First-principles data

compound	space group	theory	remark	electron band mass [m₀]
In₂MgSiO₆	R3̄	r2SCAN meta-GGA	-	0.31
sodium gallium sulfide (NaGaS₂)	I4/mcm	r2SCAN meta-GGA	doubtful	0.26
Cs2RbTlPd2S4	Cm	GGA-PBEsol	-	1.69
CuBaBSe₃	C2/m	r²SCAN+D3(BJ)-ATM+SOC	-	0.49
HgZn3S3Se	P3m1	GGA-PBEsol	-	0.10
Ir₄As₄Te₃Se	R3	DFT-LDA	-	0.35
strontium zinc oxide (Sr₅ZnO₆)	C2/m	GGA-PBEsol	-	0.34
scandium copper oxide (Sc₃CuO₆)	P1̄	GGA-PBEsol	-	1.52
SnPb₃S₃Se	R3m	r2SCAN meta-GGA	doubtful	0.14
SrPb3Te4	Cmmm	HLE17	doubtful	0.19
Sn₄PbSeTe₄	I4mm	HSE06 hybrid DFT	-	0.23
strontium calcium zinc telluride (SrCaZnTe₃)	Cmcm	r²SCAN+D3(BJ)	-	0.36
magnesium germanium nitride	Cm	r2SCAN meta-GGA	-	0.23
Bi₂Ge₂O₇	C2/m	r2SCAN meta-GGA	-	0.51
MgHgS2	P-4m2	GGA-PBEsol	-	0.15
cadmium mercury sulfide (Cd₄HgS₅)	I4̄m2	GGA-PBEsol	-	0.08
Cs₄TeSeS₄	Cm	DFT-LDA	-	0.56
AlInBeSe₂S₂	C2	r2SCAN meta-GGA	-	0.25
strontium lead selenide (SrPb₂Se₃)	P3̄m1	GGA-PBEsol	-	0.17
IrBiP	P21/c	r2SCAN meta-GGA	doubtful: the gap is so narrow that the bands may be inverted	0.23
Cu2CaGeS2Te2	Fmm2	HISS	-	0.52
beryllium cadmium zinc selenide (Be₃CdZn₂Se₆)	P3m1	DFT-LDA	-	0.15
RbAgPo	P4/nmm	r2SCAN meta-GGA	-	0.10
CsRb2AuF4	Imm2	r2SCAN meta-GGA	-	0.82
Fr2NaGaF6	Fm-3m	mTASK	-	0.63
Cd2In3GaO8	R-3m	EV93	-	0.21
Mg₂HgS₂Se	R3m	MVS	-	0.22
indium aluminum gallium telluride (In₂AlGaTe₆)	P1	HSE06 hybrid DFT	-	0.33
potassium cadmium tin sulfide (K₂CdSnS₄)	I4̄2m	r2SCAN meta-GGA	-	0.34
Li2SrCaAs2	P-3m1	GGA-PBEsol	-	0.43
InAg₂BS₄	I4̄	vdW-DF-cx	-	0.18
NaLi3O2	P-4m2	GGA-PBEsol	-	0.55